Compound, Symmetry, Method, Superconducting Tc at mu* = 0.10 in the absence of 4f moments [K], Superconducting Tc at mu* = 0.16 in the absence of 4f moments [K]
ErCo2B2, I4/mmm, r²SCAN, 0.00, 0.00
NdCuSi, P6_3/mmc, r²SCAN, 0.11, 0.00